Computed values

- Cs2KTaS4 (space group P2_12_12_1, no. 19): r2SCAN meta-GGA density 3.71 g/cm³, energy above competing phases 6 meV/atom, cohesive energy 4.27 eV/atom